Q: What does rev-vdW-DF2 give for RuF5* → RuF4* + F* on Ru(0001) precovered with 13.8 Al/nm² (in-plane cell area 1.02 nm²) (remark: this method missed its lab check on clean surfaces' barriers; an adsorbed state may be short-lived; it may split as it lands; further bonds break past the saddle)?
A: The forward activation barrier from the adsorbed reactant is 0.04 eV.

Q: What does rev-vdW-DF2 give for the reaction N2H4* → 2 NH2* on Ir(111) precovered with 1.2 (EtCp) per nm² (in-plane cell area 1.61 nm²) (remark: this method missed its lab check on clean surfaces' barriers)?
A: The forward activation barrier from the adsorbed reactant is 0.34 eV and the activation barrier for the back reaction starting from separately adsorbed products is 1.41 eV.

Q: What does RPBE//rev-vdW-DF2 give for the reaction SiH3N(CH3)2* → SiH2N(CH3)2* + H* on Ni-terminated δ-Ni2Si(100) (axes b < a < c) precovered with 5.7 CO per nm² (1.05 nm² cell) (remark: the layer rearranges into a higher form than its reference, and a lower one may exist; an adsorbed state may be short-lived; it may split as it lands)?
A: The forward activation barrier from the adsorbed reactant is 0.04 eV.

Task: estimate the r2SCAN+rVV10//rev-vdW-DF2 result for the loss of one H atom from adsorbed (CH3)3CNH2 to the Mo(110) surface, leaving CH3C(CH2)(CH3)NH2* and H*, at a CH2CHCH2 precoverage of 2.7 per nm² (in-plane cell area 1.12 nm²) (remark: the same calculation in rev-vdW-DF2 missed its lab check on clean surfaces' barriers).
Answer: forward activation barrier from the adsorbed reactant 0.62 eV and TS energy shift, covered minus clean surface, gas-referenced 0.45 eV

Task: estimate the rev-vdW-DF2 result for the reaction MoOCl4* → MoOCl3* + Cl* on Si-terminated tetragonal MoSi2(112) precovered with 6.5 Cl per nm² (1.24 nm² cell) (remark: this method missed its lab check on clean surfaces' barriers; the surface itself rearranges; the layer rearranges into a higher form than its reference, and a lower one may exist; an adsorbed state may be short-lived; the saddle has no imaginary mode on a rigid slab; may include a further rebuilding of the surface).
Answer: forward activation barrier from the adsorbed reactant 0.65 eV

Task: estimate the optB88-vdW//rev-vdW-DF2 result for the reaction SiH3Cl* → SiH2Cl* + H* on Si-terminated TaSi2(10-12) precovered with 7.9 CH3O per nm² (1.53 nm² cell) (remark: the same calculation in rev-vdW-DF2 missed its lab check on clean surfaces' barriers; the surface itself rearranges; an adsorbed state may be short-lived; it may split as it lands; the layer has a lower arrangement that the search missed; the saddle has no imaginary mode on a rigid slab; the search may have missed a lower arrangement of the layer; may include a further rebuilding of the surface; the saddle is mainly another motion than the bond's breaking).
Answer: forward activation barrier from the adsorbed reactant 0.22 eV

Q: What does RPBE//rev-vdW-DF2 give for the reaction Ni(CH2CHCH2)(Cp)* → Ni(cyclo[CCHCHCHCH])(CH2CHCH2)* + H* on Ni/Si-terminated NiSi(111) precovered with 1.7 CH2CHCH2 per nm² (in-plane cell area 1.16 nm²) (remark: the barrier may be far too high, as the path may not begin at the reactant's lowest pose)?
A: The forward activation barrier from the adsorbed reactant is 1.08 eV and the saddle-point energy with respect to the gaseous reactant is 0.81 eV.

Q: What does RPBE//rev-vdW-DF2 give for the reaction ZrCp2Cl* → ZrCp2* + Cl* on Si-terminated ZrSi2(021) (axes c < a < b)?
A: The forward activation barrier from the adsorbed reactant is 0.81 eV.

Q: What does optB88-vdW//rev-vdW-DF2 give for the reaction Ti(N(CH3)2)Cl2* → Ti(N(CH3)2)Cl* + Cl* on Si-terminated C49-TiSi2(021) (axes a < c < b) (remark: the same calculation in rev-vdW-DF2 missed its lab check)?
A: The forward activation barrier from the adsorbed reactant is 0.22 eV.

Task: estimate the RPBE//rev-vdW-DF2 result for the reaction HCl* → Cl* + H* on Si-terminated Mo3Si(110) precovered with 8.9 Cl per nm² (1.35 nm² cell) (remark: the layer rearranges into a higher form than its reference, and a lower one may exist).
Answer: forward activation barrier from the adsorbed reactant 1.96 eV, activation barrier for the back reaction starting from separately adsorbed products 1.14 eV and saddle-point energy with respect to the gaseous reactant 1.96 eV

Task: estimate the optB88-vdW//rev-vdW-DF2 result for the reaction SiH3N(CH3)2* → N(CH3)2* + SiH3* on Si-terminated CoSi2(111) precovered with 3.6 N(CH3)2 per nm² (1.12 nm² cell) (remark: the same calculation in rev-vdW-DF2 missed its lab check on clean surfaces' barriers; the barrier may be too high, as the path starts above the reactants' lowest state; the layer rearranges into a higher form than its reference, and a lower one may exist; the path may rise further; a lower path may have been missed; only an estimate, as no saddle converged).
Answer: forward activation barrier from the adsorbed reactant 1.71 eV and saddle-point energy with respect to the gaseous reactant 1.11 eV

Q: What does RPBE//rev-vdW-DF2 give for the reaction AlH(Me-amd)* → AlH* + Me-amd* on Al-terminated Ni2Al3(10-11) (Me-amd: N,N'-dimethylacetamidinate)?
A: The forward activation barrier from the adsorbed reactant is 0.51 eV.

Task: estimate the RPBE//rev-vdW-DF2 result for the reaction Pt(CH3)2(cod)* → Pt(CH2)(CH3)(cod)* + H* on Pt(111) (cod: 1,5-cyclooctadiene) (remark: it probably has a faster way to split; the reactant is unbound in this method, so this means little).
Answer: forward activation barrier from the adsorbed reactant 0.89 eV

Task: estimate the RPBE//rev-vdW-DF2 result for the transfer of one hydrogen atom from CH3CH2OH* to the surface, leaving CH3CH2O*, on Rh(111) initially covered with 1.9 EtCp groups/nm² (in-plane cell area 1.57 nm²) (remark: the reactant is unbound in this method, so this means little).
Answer: forward activation barrier from the adsorbed reactant 0.96 eV

Task: estimate the optB88-vdW//rev-vdW-DF2 result for the reaction Hf(NH3)Cp2* → HfCp2* + NH3* on Hf/N-terminated HfN(100) (remark: the same calculation in rev-vdW-DF2 missed its lab check; the saddle has no imaginary mode on a rigid slab).
Answer: forward activation barrier from the adsorbed reactant 0.24 eV

Task: estimate the optB88-vdW//rev-vdW-DF2 result for the elementary step CHCHCHCHCHC* → CCHCHCHCHC* + H* at the Al/Ru-terminated (110) surface of RuAl (remark: the same calculation in rev-vdW-DF2 missed its lab check).
Answer: forward activation barrier from the adsorbed reactant 0.51 eV

Task: estimate the rev-vdW-DF2 result for the dissociation of adsorbed SiH2(CH3)2 into adsorbed SiH(CH3)2 and H on W(110) (remark: this method missed its lab check; it probably has a faster way to split).
Answer: forward activation barrier from the adsorbed reactant 0.04 eV and saddle-point energy with respect to the gaseous reactant -2.27 eV

Q: What does optB88-vdW//rev-vdW-DF2 give for the reaction Co(acac)2* → Co(CH3C(O)CHC(CH2)O)(acac)* + H* on Co/Si-terminated CoSi(100) precovered with 3.8 I per nm² (1.56 nm² cell, acac: acetylacetonate) (remark: the same calculation in rev-vdW-DF2 missed its lab check on clean surfaces' barriers; a pose with a barely broken bond is lower; an adsorbed state may be short-lived; the barrier may be too high, as the path starts above the reactants' lowest state; the search may have missed a lower arrangement of the layer)?
A: The forward activation barrier from the adsorbed reactant is 1.42 eV.

Q: What does RPBE//rev-vdW-DF2 give for the reaction AlH(acac)* → Al(acac)* + H* on Al/Cu-terminated η2-CuAl(001) (axes b < c < a) (acac: acetylacetonate)?
A: The forward activation barrier from the adsorbed reactant is 1.20 eV.

Q: What does rev-vdW-DF2 give for the reaction Ni(iPr-dad)2* → Ni(CH3CH(CH3)NCHCHNC(CH3)CH3)(iPr-dad)* + H* on Al/Ni-terminated NiAl(110) precovered with 8.5 H per nm² (1.64 nm² cell, iPr-dad: 1,4-diisopropyl-1,4-diazabutadiene) (remark: this method missed its lab check on clean surfaces' barriers)?
A: The forward activation barrier from the adsorbed reactant is 0.84 eV and the TS energy shift, covered minus clean surface, gas-referenced is 0.38 eV.

Task: estimate the rev-vdW-DF2 result for the reaction Al(acac)I2* → AlI2* + acac* on Al/Cu-terminated θ-CuAl2(101) (acac: acetylacetonate) (remark: this method missed its lab check; the path may rise further; only an estimate, as no saddle converged).
Answer: forward activation barrier from the adsorbed reactant 0.19 eV and saddle-point energy with respect to the gaseous reactant -0.97 eV

Q: What does optB88-vdW//rev-vdW-DF2 give for the reaction Zr(CH2)* → Zr* + CH2* on Al-terminated D023-ZrAl3(110) (remark: the same calculation in rev-vdW-DF2 missed its lab check)?
A: The forward activation barrier from the adsorbed reactant is 0.84 eV.

Q: What does RPBE//rev-vdW-DF2 give for the reaction Hf(CH3O)(MeCp)2(CH3)* → Hf(CH3O)(MeCp)2(CH2)* + H* on Si-terminated HfSi(210) (axes b < c < a) (remark: the reactant is unbound in this method, so this means little)?
A: The forward activation barrier from the adsorbed reactant is 1.59 eV.

Task: estimate the optB88-vdW//rev-vdW-DF2 result for the reaction ScCp3* → ScCp2* + (Cp)* on Al/Sc-terminated Al3Sc(111) precovered with 2.5 CH3CH(CH2)CH3 per nm² (2.03 nm² cell) (remark: the same calculation in rev-vdW-DF2 missed its lab check on clean surfaces' barriers; the barrier may be too high, as the path starts above the reactants' lowest state; only an estimate, as no saddle converged).
Answer: forward activation barrier from the adsorbed reactant 0.66 eV